First-principles data

SiH2 adsorbed on α-cristobalite SiO2(101) with 2.4 OSiMe3 and 2.4 OH per nm², coverage 0.61 per nm², intact by ωB97M-V//r²SCAN+rVV10 (remark: not checked against measurements; distant slab atoms move, so it may depend on the cell's size; one of several forms of this termination; at best metastable, as a reacted form is lower in r2SCAN+rVV10) → E_ad (negative values indicate attraction to the surface) -1.05 eV
adsorption structure of HfCl4 on bare, non-hydroxylated α-Al2O3(0001), adsorbed as the whole molecule, 0.73 per square nanometre by ωB97M-V//r²SCAN+rVV10 (remark: not checked against measurements; at best metastable, as a reacted form is lower in r2SCAN+rVV10) → E_ad (negative values indicate attraction to the surface) -4.49 eV
HfCl4 adsorbed on aminated monoclinic HfO2(001), with 3.8 bridging NH2 and 3.8 bridging OH per nm², coverage 0.95 per nm², intact by ωB97M-V//r²SCAN+rVV10 (remark: not checked against measurements; the surface is metastable, as it has a lower form) → E_ad (negative values indicate attraction to the surface) -2.60 eV
CF3COOH adsorption on Si(100)-2×1 with a single H on each atom of every dimer, adsorbed as the whole molecule, 0.85 per square nanometre by r²SCAN+rVV10 (remark: not checked against measurements; at best metastable, as a reacted form is lower in r2SCAN+rVV10) → E_ad (negative values indicate attraction to the surface) -0.34 eV